First-principles data

Rb4Al3GaSi2Ge2 (Imm2) was studied in PET-MAD-S 1.6 (machine-learned potential), where its bulk modulus equals 34 GPa.